Simulation summary

At the PBE+D3(BJ) level, an I atom occupying a Se lattice site (I_Se) (site 1 of 2) in trigonal ordered AlTe0.25Se0.5S0.25 [P3m1] (1 in 8) shows an energy of substitution of 1.14 eV.

At the DFT-LDA level, a Se atom occupying a S lattice site (Se_S) (site 4 of 5) in a sheet of Nb2W2MoS10 (1 in 20) shows a workfunction of 5.99 eV.

At the GGA-PBEsol level, a neutral Cu vacancy in PtCuNi [F-43m] (24-atom cell) shows a total spin moment per cell of 7.733 μ_B and a largest single-site spin moment (m_max) of 0.744 μ_B.

At the DFT-LDA level, rhombohedral Au5Sn [R32] (remark: doubtful) shows a DOS near EF (about ±0.4 eV) of 0.263 states/eV per atom.